rhombohedral Al5Ni2Co2Ru in R3m by DFT-r2SCAN → computed Eg 0.00 eV